Simulation summary

ordered SnS1.5Se0.5 [No. 8], P3m1-ordered by PBE+D3(BJ) → relative energy vs. P2/m ordering 3.098 meV per atom